- Sc5SiTe4 (I4/m), (100) surface, 18.2 Å film: HSE06 hybrid DFT workfunction 3.09 eV
- Ni2Cu7 (#162), (10-10)-oriented surface, slab thickness = 15.0 Å: r2SCAN+rVV10 workfunction 4.44 eV
- LaNiCuAl2 (P4/nmm), (100) surface, 6.3 Å film: DFT (PBEsol) workfunction 3.65 eV
- Y3CBi (P4/mbm), (100) surface, 10.3 Å film: SG4 workfunction 2.71 eV